DFT results

Formula; Space group; Theory; Remark; Energy of mixing from Pb4S2SeTe and Pb4O2SeTe in the P2/m structure [meV/atom]
Pb4SOSeTe; P2/m; B3LYP; doubtful: it includes the strain energy of another functional's geometry; 33.80